According to DFT (r2SCAN), N substituting for O (next to 2 Ca and 2 Hf) in orthorhombic CaHfO3 (space group Pnma) (1 in 24) has a calculated widest gap near the Fermi level of 2.889 eV and a calculated gap between filled and empty levels of 1.344 eV.

At the hybrid DFT (HSE06) level, the (010) facet of triclinic CsInBr3 (cesium indium bromide) (space group P-1, triclinic) (7.5 Å thick layer) shows a calculated band gap of 3.80 eV.

At the hybrid DFT (HSE06) level, the neutral point defect Ga_Sb (site 3 of 3) in monoclinic Ga3Al2P2Sb3 (space group Cm, monoclinic) (30 atoms/cell) shows a calculated widest gap near the Fermi level of 0.628 eV and a calculated gap between filled and empty levels of 0.000 eV.

At the DFT (LDA) level, the (110) facet of tetragonal Sr2Cu intermetallic (space group I4/mmm, tetragonal) (8.0 Å thick layer) shows a density of states within about 0.2 eV of the Fermi level of 1.076 states/eV per atom.

According to DFT (r2SCAN), the point defect Sn_As (8-fold site) in tetragonal YbCuAs2 (ytterbium copper arsenide) (space group P4/nmm, tetragonal) (sublattice concentration 1/16) has a lattice constant c of 9.751 Å and a change in volume per atom of 1.413 %.

At the DFT (r2SCAN) level, monoclinic InGa3Al2N6 (indium gallium aluminum nitride) (space group C2, monoclinic) shows a mean electron effective mass of 0.21 m_e.

According to hybrid DFT (HSE06), P substituting for O in Na3WO4Cl (space group P4/nmm) (1 in 16) has a calculated widest gap near the Fermi level of 1.975 eV, a calculated gap between filled and empty levels of 1.559 eV, a net spin moment of the cell of 1 μB and a largest spin moment on one atom of 0.431 μB.

According to OFR2, Ni substituting for Zn (8-fold site) in Ca5Zn3 (space group Fmmm) (1 in 12) (remark: doubtful: it includes the strain energy of another functional's geometry) has a substitution energy of 0.73 eV.

At the r²SCAN-L level, the (010) surface of Sc6Se5S (space group C2/m) (11.4 Å film) shows a density of states within about 0.2 eV of the Fermi level of 0.356 states/eV per atom.

According to DFT (r2SCAN), the (11-20) surface of Au2GeSb (space group R-3m) (4.0 Å film) has a mean distance to the nearest neighbour of 2.563 Å, a distance between the film's outermost nuclei of 2.158 Å and a shortest distance between two atoms of 2.516 Å.

According to PET-OMAD-S (machine-learned potential), the (10-11) facet of rhombohedral Hf5N4 (hafnium nitride) (space group R-3m, rhombohedral) (11.0 Å thick layer) (remark: doubtful: the cells may differ in a second way, such as a distortion that only some of them made, so their differences needn't come from the stated change) has a surface energy of 2.26 J/m2.

At the DFT (r2SCAN) level, rhombohedral CsLiTlBi intermetallic (space group R3m, rhombohedral) shows a hole mass (harmonic mean over directions) of 0.386 m_e.